crystal  case  method  remark  ionization energy at the positive polar face [eV]  ionization potential of the negatively polarized surface [eV]  EA of the positively polarized surface [eV]  EA of the negatively polarized surface [eV]  calculated bandgap energy (counting any surface states) [eV]
free-standing (011) slab of polar orthorhombic (Pca21) Hf0.5Zr0.5O2 with 8 cation layers  c-axis polarization, alternating hafnium and zirconium planes, uncovered surfaces  r²SCAN+rVV10  not checked against measurements; it may have no barrier to the lower form; only metastable; the k-mesh can miss a band edge  4.67  6.41  1.79  3.53  2.88